DFT results

## amorphous phase of In-Ga-Zn-O with 5:1:3 cation stoichiometry, O atom (of a hydroxyl; neighbours In at 2.16 Å (which has 6 O), In at 2.17 Å (6 O), In at 2.38 Å (5 O); H at 1.003 Å; 1.0 Å from the defect) at interstitial H (charge +1; as a hydroxyl; nearest metals Zn at 2.4 Å, In at 2.7 Å, In at 2.9 Å, In at 2.9 Å and In at 2.9 Å), 1 eV smearing, energy calibration from the experimental ZnO peak position
r²SCAN with a full core hole results
remark: not checked against measurements; a learned potential made the glass; includes a lasting rearrangement of the glass
O K-edge absorption cross section at the 1st of 3 peaks: 0.69 Mb
oxygen K-edge photoabsorption cross section at peak 2 of 3: 1.28 Mb
oxygen K-edge X-ray absorption cross section at peak 3 of 3: 0.47 Mb

## slab of Si(111) whose top-layer atoms are each capped with one H, etch step (*Si)GeH2F + H(g) → *Si• + GeH3F(g) (H• breaking the last Ge-Si back bond, from the Ge side), 1.15 nm² surface cell
r²SCAN+rVV10 results
zero-point energy term in the adsorption energy of the pre-reaction complex: 0.02 eV
ΔZPE of reaction (isolated reactants to isolated products): 0.18 eV